First-principles data

With rev-vdW-DF2, we obtain for Ta$_2$Nb$_2$SeS$_{11}$ (space group Pm) a density of states within about 0.4 eV of the Fermi energy of 0.198 states/eV per atom and a ΔH$_{mix}$ relative to Ta$_4$SeS$_{11}$ (Pm) and Nb$_4$SeS$_{11}$ (Pm) of -0.951 meV atom⁻¹. With r²SCAN, we obtain for neutral antisite Zn on the Ag sublattice in Ag$_2$Zn$_3$Al$_2$ (space group C2/m) (supercell of 28 atoms) a density of states within about 0.4 eV of the Fermi energy of 0.303 states/eV per atom. With EAM (force field), we obtain for Co$_3$NiCu$_4$ (space group Fmm2) a bulk modulus K of 140 GPa. With WC, we obtain for the (10$\bar{1}$0) facet of Ca$_2$Cu$_3$Zn (space group P6$_3$/mmc) (9.2 Å thick film) (remark: doubtful: it includes the strain energy of another functional's geometry) a specific surface energy of 1.05 J/m2. With HSE, we obtain for vanadium at the Ag position in 3R-silver indium oxide (substitution level 1/13) (remark: doubtful: the moment doesn't fit the electron count, so bands are partly filled on this k-mesh) a calculated largest energy gap near the Fermi level of 0.647 eV, a calculated ε(lowest unoccupied) − ε(highest occupied) of 0.000 eV, a total spin moment m$_s$ of the cell of 2.25 μB and a largest local magnetic moment (spin contribution) of 1.842 μB. In experiments on undoped AgInO2 (α, delafossite, R-3m), the band gap is 1.92 eV. With r²SCAN, we obtain for the (11$\bar{2}$0) facet of Sn$_4$SbP$_2$ (space group R$\bar{3}$m) (10.2 Å thick film) a specific surface energy of 0.41 J/m2. Calculations on the (010) facet of Ru$_3$Co$_2$Cu (space group Amm2) (6.6 Å thick film) with GGA-PBEsol yield a vacuum work function of 4.63 eV. With PET-OMat-S (machine-learned potential), we obtain for I at the Cl position (site 1 of 2) in Na$_2$CdSnCl$_6$ (space group R3) (substitution level 1/24) a substitution energy of 1.10 eV. Calculations on the neutral Sb vacancy (5-fold site) in LaIrRhSb$_2$ (space group P4/nmm) (30-atom supercell, elemental reference states) with GGA-PBEsol yield an E$_{form}$ of 4.14 eV. Calculations on CoNi$_3$ (space group R$\bar{3}$m) with GGA-PBEsol yield a bulk modulus K of 235 GPa. With r²SCAN, we obtain for Sb at the Si position in Sc$_4$SiTe$_3$ (space group I4/mmm) (substitution level 1/4) a lattice parameter along the a axis of 5.800 angstrom, a lattice parameter c of 11.74 angstrom, a ⟨d$_{NN}$⟩ (dopant site, 6-fold coordination) of 3.011 angstrom and a relative variation of the volume per atom of 1.162 %. Calculations on Na$_4$NiPtSe$_4$ (space group Cm) with LDA (remark: doubtful: the gap is so narrow that the bands may be inverted) yield a m$_h$* (harmonic average over directions) of 1.806 m0. Calculations on the neutral S vacancy in a sheet of Ni$_2$Se$_3$S (36-atom supercell, elemental reference states) with GGA-PBEsol yield an E$_{form}$ of 0.96 eV. With B3PW91, we obtain for Cl substituting for F in SrY2F8 (space group P4/mmm) (1 in 24) a calculated largest energy gap near the Fermi level of 7.970 eV and a calculated ε(lowest unoccupied) − ε(highest occupied) of 7.970 eV. Calculations on a (11$\bar{2}$0) slab of HfTe (~7 Å thick, outermost Te replaced by Se) with HSE yield a calculated band-gap energy of 0.32 eV. With r²SCAN, we obtain for a neutral Ni-on-Si antisite (next to 8 Co and 2 Ni) in Co3NiSi2 (space group Pmn21) (24-atom cell, from the pure elements) an E$_{form}$ of 1.92 eV. With HSE, we obtain for the neutral Ge vacancy (4-fold site) in Ca$_2$Zn$_4$AlGe$_3$ (space group P$\bar{4}$m2) (40-atom supercell, elemental reference states) (remark: doubtful: it includes the strain energy of another functional's geometry) an E$_{form}$ of 1.21 eV. With GGA-PBEsol, we obtain for the (010) facet of double perovskite lanthanum cobalt manganese oxide (space group P2$_1$/c) (10.8 Å thick film) a total magnetic moment per atom of 0.45 μB per atom. Calculations on the (010) facet of RbAgH$_2$Br$_4$ (space group I222) (4.0 Å thick film) with r²SCAN+D3(BJ)-ATM yield an electron affinity χ of 2.19 eV. With GGA-PBEsol, we obtain for the (100) facet of Cs$_2$UO$_4$ (caesium uranate) (space group I4/mmm) (10.9 Å thick film) a calculated direct band gap of 1.056 eV. Calculations on NaLiMnBr$_2$Cl$_2$ (space group Pm) with HLE16 yield a largest local magnetic moment (spin contribution) of 4.655 μB. Calculations on LaYSc$_2$O$_8$ (space group Cm) with LDA (remark: doubtful) yield a m$_h$* (harmonic average over directions) of 2.384 m0. With r²SCAN, we obtain for Ta$_2$Mo$_{13}$ (space group P$\bar{1}$) a lattice parameter along the a axis of 5.252 angstrom, a unit-cell parameter b of 7.082 angstrom and a lattice parameter c of 7.090 angstrom. Calculations on Sn at the Nb position in Ti$_2$NbB$_4$ (space group Immm) (substitution level 1/5) with LDA yield a density of states within about 0.4 eV of the Fermi energy of 0.305 states/eV per atom.